First-principles data

Formula  System  Functional  Remark  Result
HCN on Al/Ru-terminated RuAl(110)  -  rev-vdW-DF2  -  nearest surface Ru distance from adsorbate C 2.13 Å; nearest surface Al distance from adsorbate C 2.23 Å; nearest surface Al distance from adsorbate N 1.89 Å; nearest surface Ru distance from adsorbate N 2.13 Å; C–H bond distance in the adsorbate 1.10 Å; C–N bond distance in the adsorbate 1.34 Å
CH2OH* on CO-precovered Ru(10-15), 8.9 CO nm⁻²  A = 1.35 nm²  rev-vdW-DF2  the search may have missed a lower arrangement of the layer  nearest surface Ru distance from adsorbate C 2.14 Å; nearest surface Ru distance from adsorbate O 2.19 Å; C–H bond distance in the adsorbate 1.10 Å; C–O bond distance in the adsorbate 1.46 Å; O–H bond distance in the adsorbate 0.98 Å